{"formula": "reaction Ru(dmbd)(CO)3* → Ru(CH3C(CH2)C(CH2)CH2)(CO)3* + H* on Ru(10-15) precovered with 1.2 dmbd per nm²", "case": "1.69 nm² cell, dmbd: 2,3-dimethylbutadiene", "xc": "harmonic transition-state theory on RPBE//rev-vdW-DF2", "remark": "may be too fast, as any rise to the separated fragments isn't counted", "log10 of the reaction probability per collision from the gas (300 °C, if the layer doesn't block it)": -8.7}